DFT results

C6H4BrNO (space group P21) (at 8 GPa) was studied in HSE06+D3, where its calculated band gap equals 2.29 eV.

Within PET-OMAD-S (machine-learned potential), Al₅BNP₃As₂ (space group Pm) (remark: without LO-TO splitting) is found to have a highest zone-center phonon frequency of 836 cm⁻¹.

Within hybrid DFT (HSE06), Ti₄MoGeSi₂ (space group Cmcm) (remark: doubtful: it includes the strain energy of another functional's geometry) is found to have a formation energy of -0.52 eV per atom.

MgSc₄Ir₂ (space group R3̄m) was studied in DFT (PBEsol), where its bulk modulus equals 109 GPa.

Within WC, Ni₂PtSi (space group Pmma) is found to have a calculated band gap of 0.00 eV.

Ba₂ZnF₆ (space group I4/mmm) was studied in DD-r2SCANH, where its calculated band gap equals 9.90 eV.

BaScCoO₆ (space group P312) was studied in DFT (LDA), where its density of states within about 0.2 eV of the Fermi level equals 0.628 states/eV per atom, its spin polarisation near the Fermi level equals -99.53 % and its largest spin moment on one atom equals 1.475 μB.

Tl₄HClBr₂ (space group P2/m) was studied in vdW-DF-C09 (remark: doubtful), where its mean electron effective mass equals 0.29 electron masses.

Within PET-OMat-S (machine-learned potential), TiFe₂Si (space group Fm3̄m) is found to have a longitudinal speed of sound in a polycrystal of 7.925 km/s, a transverse speed of sound in a polycrystal of 4.649 km/s and an elastic Debye temperature of 680.1 K.

Within DFT (r2SCAN), CaCuO₂ (space group Cmmm) ((010) biaxial strain, ε∥ = +3%, ε⊥ = 0) is found to have a density of states within about 0.2 eV of the Fermi level of 0.279 states/eV per atom, an energy relative to the unstrained cell of 18.95 meV/atom and a mean in-plane stress, positive in tension of 8.111 GPa.

Within HISS, titanium monotelluride (space group P6̄m2) is found to have a density of states within about 0.2 eV of the Fermi level of 0.173 states/eV per atom and a mean Fermi velocity of 2.757 10⁵ m/s.

Pt4NiCuGa2 (space group P4/mmm) was studied in HSEsol, where its calculated band gap equals 0.00 eV.